With PBEsol, we obtain for InAu2AsS4 (space group #1) (at a pressure of 6 GPa) a lowest optical phonon at the zone centre (negative if imaginary) of 44.07 cm⁻¹.